r2SCAN+rVV10 on rescaled PBEsol geometries run on Rh (Fm-3m, cubic), (7 7 -1) surface plane, stepped surface with (110) terraces, unreconstructed (remark: not checked against measurements; run without spin, though a magnetic state lies lower) finished: WF = 4.70 eV